| crystal | system | method | remark | result |
|---|---|---|---|---|
| an Al vacancy near the interface of SiO2 on the polar faces of Al0.25Ga0.75N | 0.6 Å into the Al0.25Ga0.75N from interface 1, the metal face, (0001), of Al0.25Ga0.75N against SiO2, at a site bonded to 3 N + 1 O | r2SCAN | one site in one model; a metastable level in HSE06; includes a wider rearrangement of the stack; a broken-symmetry spin state; the same calculation in HSE06 missed its lab check | +1/0 CTL relative to the Al0.25Ga0.75N VBM 1.19 eV |
| O on N's site with added H near the interface of Al2O3 on Al0.25Ga0.75N(0001) | 3.6 Å into the Al0.25Ga0.75N from interface 1, the Ga face, (0001), of Al0.25Ga0.75N against Al2O3 | TASK | one site in one model; the same calculation in HSE06 missed its lab check | +2/0 CTL relative to the Al0.25Ga0.75N VBM 1.81 eV |